First-principles data

DFT-r2SCAN run on tetragonal Th3Ta2N7 [I4/mmm, no. 139] finished: net magnetic moment μ = 0.00 μB per atom
DFT-r2SCAN run on rhombohedral Sc16Ni3Pd5 [R3m, no. 160] finished: net magnetic moment μ = 0.00 μB per atom
r2SCAN+rVV10 run on orthorhombic Sr3TiN3H [Cmcm, no. 63] finished: net magnetic moment μ = 0.00 μB per atom
DFT-r2SCAN run on hexagonal Ta9As2S6 [P-62m, no. 189] finished: net magnetic moment μ = 0.00 μB per atom
DFT-r2SCAN run on orthorhombic Nd2PmPa3O12 [Fddd, no. 70] (remark: 4f moments left out) finished: net magnetic moment μ = 0.00 μB per atom
DFT-r2SCAN run on triclinic Rb8Sr8BiV7O32 [P1, no. 1] finished: net magnetic moment μ = 0.00 μB per atom
DFT-r2SCAN run on orthorhombic Mg2Ti5C2N5 [Immm, no. 71] finished: net magnetic moment μ = 0.00 μB per atom
DFT-r2SCAN run on tetragonal Na3CdOF3 [P4/mmm, no. 123] finished: net magnetic moment μ = 0.00 μB per atom
r2SCAN+D4 run on monoclinic Te3SO12 [P2_1, no. 4] finished: net magnetic moment μ = 0.00 μB per atom
DFT-r2SCAN run on monoclinic Cd2AlSbO6 [P2_1/c, no. 14] finished: net magnetic moment μ = 0.00 μB per atom
HSE06+D3 run on Cs3CaMgZnAs3 [Aem2] finished: net magnetic moment μ = 0.00 μB per atom
DFT-r2SCAN run on hexagonal CaSb [P6_3/mmc, no. 194] finished: net magnetic moment μ = 0.00 μB per atom
DFT-r2SCAN run on La3Mo2N6 [I4/mmm] finished: net magnetic moment μ = 0.00 μB per atom
r2SCAN+rVV10 run on orthorhombic LaIrSe3 [Pnma, no. 62] finished: net magnetic moment μ = 0.00 μB per atom
HSEsol run on monoclinic CuAl31Sn16Te16 [P2, no. 3] finished: net magnetic moment μ = 0.00 μB per atom
r2SCAN+rVV10 run on tetragonal Mg22SnTe24 [P-42m, no. 111] finished: net magnetic moment μ = 0.00 μB per atom
DFT-r2SCAN run on monoclinic HgBe7Te8 [C2, no. 5] finished: net magnetic moment μ = 0.00 μB per atom
DFT-HSE06 run on rhombohedral Cu4TiS4 [R3m, no. 160] finished: net magnetic moment μ = 0.00 μB per atom
DFT-r2SCAN run on orthorhombic CoOs2Au2Al4 [Cmcm, no. 63] finished: net magnetic moment μ = 0.00 μB per atom
DFT-r2SCAN run on trigonal Ta5Mo10ZnGe5C12 [P31m, no. 157] finished: net magnetic moment μ = 0.00 μB per atom
DFT-r2SCAN run on trigonal HfFeOs2Al2 [P-3m1, no. 164] finished: net magnetic moment μ = 0.00 μB per atom
r2SCAN+rVV10 run on monoclinic Ru2GaP [P2_1, no. 4] finished: net magnetic moment μ = 0.00 μB per atom
r2SCAN+rVV10 run on rhombohedral RbIn9As8Te2 [R3m, no. 160] finished: net magnetic moment μ = 0.00 μB per atom
r2SCAN+rVV10 run on Na3Ca2Th3F18 [Im-3m] finished: net magnetic moment μ = 0.00 μB per atom